Crystal	Space group	System	Method	Result
AgAl2PSe2	I-4m2	temperature: 300, doping: 19	r²SCAN with spin-orbit coupling	conductivity mass with 10¹⁹ electrons per cm³ at 300 K 0.31 mₑ; peak power factor with electrons at 300 K for 10 fs 2.7 μW/(cm K²); peak power factor with electrons at 300 K for 10 fs along the best axis 4.0 μW/(cm K²); conductivity mass with 10¹⁹ holes per cm³ at 300 K 1.20 mₑ; peak power factor with holes at 300 K for 10 fs 37.3 μW/(cm K²); peak power factor with holes at 300 K for 10 fs along the best axis 54.6 μW/(cm K²)
LiBiTe2	R-3m	temperature: 300, doping: 19	r2SCAN	conductivity mass with 10¹⁹ electrons per cm³ at 300 K 0.27 mₑ; complexity factor with 10¹⁹ electrons per cm³ at 300 K 9.7; peak power factor with electrons at 300 K for 10 fs along the best axis 39.0 μW/(cm K²); conductivity mass with 10¹⁹ holes per cm³ at 300 K 0.67 mₑ; complexity factor with 10¹⁹ holes per cm³ at 300 K 5.6; peak power factor with holes at 300 K for 10 fs along the best axis 45.3 μW/(cm K²)
LiPN2	I-42d	temperature: 300, doping: 19	r2SCAN	conductivity mass with 10¹⁹ electrons per cm³ at 300 K 0.45 mₑ; complexity factor with 10¹⁹ electrons per cm³ at 300 K 1.0; peak power factor with electrons at 300 K for 10 fs 2.8 μW/(cm K²); peak power factor with electrons at 300 K for 10 fs along the best axis 3.4 μW/(cm K²); ratio of the best axis's peak power factor with electrons at 300 K to the worst axis's at that doping 1.3; conductivity mass with 10¹⁹ holes per cm³ at 300 K 1.33 mₑ